Simulation summary

When Ag2SiS2Se in Imm2 is calculated with TASK, the calculated minimum direct band gap is 1.327 eV.
When Ag₄Au₃Sr₂ in No. 69 (+1.5% strain along the [001] axis, no transverse cell relaxation) is calculated with MACE-MPA-0 (machine-learned potential), the strain energy is 1.423 meV per atom and the uniaxial stress (tension positive) is 1.321 GPa.
When In3Al2As5 in R-3m is calculated with WC, the ΔEf is -0.1 eV per atom.
When Ru₄Zr₂TaGe₂Si₂ in No. 71 is calculated with HSE06, the density of states within about 0.4 eV of the Fermi energy is 0.337 states/eV per atom.
We ran LDA+U on CdMoSr₂O₆ in No. 225 (remark: doubtful) and found that its mh* (harmonic average over directions) is 0.623 m0.
When TiCu3 in Pm-3m is calculated with PBEsol, the net magnetic moment μ is 0.2 μB/atom.
When Mo₂NbZrS₈ in No. 187 is calculated with MS-B86bl (remark: doubtful: it includes the strain energy of another functional's geometry), the ΔEf is -0.9 eV per atom.
When WV₂Ti in No. 71 is calculated with r2SCAN, the average volume per atom is 15 Å³/atom.
When WMo3Se8 in P-6m2 (-3% biaxial strain in the (0001) plane) is calculated with rev-vdW-DF2, the calculated band gap is 0.8 eV.
When Pt₂TiLaGe₂ in No. 164 is calculated with PBEsol, the average volume per atom is 19 Å³/atom.
We ran PBEsol on SrAg2Te2 in C2/c and found that its electron effective mass m* is 0.34 m0.
We ran HSE06 on Fr₂TeCl₆ in No. 225 (+2.4% (110) biaxial strain) and found that its average volume per atom is 37 Å³/atom.
When Ir₅Sc₄Y in No. 123 is calculated with vdW-DF-cx (remark: doubtful: it includes the strain energy of another functional's geometry), the ΔEf is -1.0 eV per atom.
When Fe₃Si₄ in No. 12 (spin-paired calculation) is calculated with LDA, the density of states within about 0.4 eV of the Fermi energy is 0.860 states/eV per atom.
When Cu₄STe₃ in No. 99 is calculated with r2SCAN+rVV10, the ΔEf is -0.1 eV per atom.
When Cu₂PtY₃Mg₃ in No. 189 (P = 2 GPa) is calculated with r2SCAN, the volume change is -2.689 %.
We ran PBEsol on Cu₃BaO₄ in No. 65 (-2.25% strain along the [100] axis, no transverse cell relaxation) and found that its density of states within about 0.2 eV of the Fermi energy is 0.333 states/eV per atom, its spin polarization ratio near the Fermi energy is 1.97 % and its uniaxial stress (tension positive) is -6.283 GPa.
We ran PBEsol on davemaoite (calcium metasilicate) in No. 221 (P = 9 GPa) and found that its calculated minimum direct band gap is 5.504 eV.
We ran PET-OMAD-S (machine-learned potential) on AlCr₄Mo in No. 216 (uniaxial strain ε = -0.75% along [110]) and found that its average volume per atom is 12 Å³/atom.
We ran OFR2 on YInTe₂ in No. 123 and found that its density of states within about 0.4 eV of the Fermi energy is 0.316 states/eV per atom.
We ran HSE06+D3 on C₅FeO₅ in No. 15 (P = 4 GPa) and found that its maximum first-shell Fe–neighbour separation r_max is 1.785 Å and its volume change is -19.05 %.
We ran HSE06+D3(BJ) on C₄H₈N₁₀O₈ in No. 2 (+3% (001) biaxial strain) and found that its calculated minimum direct band gap is 3.823 eV.
When PdIrCo₂ in No. 11 is calculated with r2SCAN, the density of states within about 0.2 eV of the Fermi energy is 0.797 states/eV per atom, the spin polarization ratio near the Fermi energy is -47.52 % and the largest local magnetic moment (spin contribution) is 2.156 μ_B.
When Al₂Ni₄Ir₂C in No. 123 (with the lattice vectors of Ir₂Ni₄In₂C) is calculated with SCAN+rVV10, the density of states within about 0.2 eV of the Fermi energy is 0.358 states/eV per atom.
When Ru8Ga in I4/mmm is calculated with MACE-MPA-0 (machine-learned potential), the bulk elastic modulus is 247 GPa.
We ran r2SCAN+rVV10 on Ag₃Cr in No. 221 and found that its ΔEf is 0.2 eV per atom.
We ran PBEsol on NiCuLaGe₂ in No. 119 and found that its density of states within about 0.2 eV of the Fermi energy is 0.447 states/eV per atom.
When Pt₂GeSi in No. 129 (with the lattice vectors of Ni₂GeSi) is calculated with HSE06, the calculated band gap is 0.0 eV.
When Ni₅Fe₃ in No. 65 is calculated with EAM (force field), the average volume per atom is 11 Å³/atom.
When IrTi in No. 123 (under +3.6% shear between [001] and [100]) is calculated with r2SCAN, the density of states within about 0.2 eV of the Fermi energy is 0.875 states/eV per atom, the average electron speed at the Fermi level is 4.535 10⁵ m/s, the strain energy is 4.813 meV per atom and the shear stress component is 2.884 GPa.
When CaPbAg4Ge2S8 in P222 is calculated with PET-OMAD-S (machine-learned potential), the ΔEf is -0.5 eV per atom.
We ran PBEsol on HgAg₃KC₆N₆ in No. 149 (remark: doubtful: it relaxed to a cell whose proportions differ from the given one's by over 8%) and found that its mh* (harmonic average over directions) is 0.750 m0.